Simulation summary

At the DFT (PBEsol) level, BaTeF₆ [C2/m] shows a mean distance from the Ba site to its 6 nearest neighbours of 2.578 Å.